Sr2RhHfO6 (C2/m) by r²SCAN -> E_form -2.75 eV atom⁻¹
NH6CuSe2O6Cl (No. 62) by r²SCAN -> effective electron mass in the a direction 7.4 m_e
thallium plutonium oxide TlPu2O2 (No. 139) by r²SCAN -> Pu–O nearest-neighbor distance 2.31 angstrom, Tl–Pu nearest-neighbor distance 3.51 angstrom
Sc4O3N (No. 221) by r²SCAN -> bare intraband plasma frequency ħω_p 6.42 eV, lowest plasmon energy 3.23 eV, transparency window width above the plasmon energy 0.58 eV, plasmonic FOM (−Re ε/Im ε) at 633 nm 6.3, opaque-surface solar absorptance α_sol 14 %, daylight transmittance of a 10 nm film 78 %
scandium bismuth antimonide Sc5BiSb4 (No. 71) by r2SCAN+rVV10 -> Sc–Sb nearest-neighbor distance 2.92 angstrom, Sc–Bi nearest-neighbor distance 2.94 angstrom
Ti-Mn compound Ti2Mn (No. 139) by r²SCAN -> main component Vzz of the EFG tensor at Ti -0.05 ×10²¹ V/m², Ti quadrupolar asymmetry parameter ηQ 0.00, magnitude of the Ti quadrupole coupling constant 0.287 MHz, highest zero-field quadrupole resonance frequency of the Ti nuclei 0.061 MHz, main component Vzz of the EFG tensor at Mn 0.60 ×10²¹ V/m², Mn quadrupolar asymmetry parameter ηQ 0.00
Cu2FrICl2 (No. 11) by r2SCAN+rVV10 -> mean atomic volume 28.2 Å³ per atom
Ti-Mn-Ir compound Ti3MnIr2 (No. 123) by r²SCAN -> main component Vzz of the EFG tensor at Mn 2.98 ×10²¹ V/m², Mn quadrupolar asymmetry parameter ηQ 0.00, magnitude of the Mn quadrupole coupling constant 23.8 MHz, highest zero-field quadrupole resonance frequency of the Mn nuclei 7.13 MHz
CaInMo2O8 (I-4) by r2SCAN+U -> m*_DOS (electrons) 11 m_e, electron effective density of states (Nc) at 300 K 8.8e+20 cm⁻³, E(next same-spin CB) − E(lowest CB) 0.00 eV, valence-band hole effective mass 4.3 m_e, hole DOS effective mass 6.7 m_e, valence-band effective DOS at 300 K 4.3e+20 cm⁻³
chromium manganese carbide Cr2MnC2 (No. 63) by r²SCAN -> largest sphere-integrated spin magnetic moment 2.02 μ_B
Zr3HfBN3 (No. 221) by r²SCAN -> real part of the dielectric function at 633 nm -3.0, imaginary dielectric function ε2(633 nm) 12
CdBa2S2I2 (No. 139) by r²SCAN -> r2SCAN Eg w/o SOC 0.54 eV
Ag-Zn compound Ag5Zn3 (No. 65) by r²SCAN -> calculated energy band gap 0.00 eV
MgNiPt2 (P4/mmm) by r²SCAN -> d ln M/d ln V 0.71, bulk modulus (K) 181 GPa
Hf2AgTeO8 (No. 65) by r²SCAN -> convex hull distance ΔE_hull 36 meV/atom, cohesive energy per atom 5.61 eV atom⁻¹, density ρ 8.08 g/cm³, spin-orbit-corrected formation energy per atom -2.219 eV atom⁻¹
potassium lithium titanium chloride KLi2TiCl6 (No. 2) by HSE06 -> calculated smallest direct gap 2.72 eV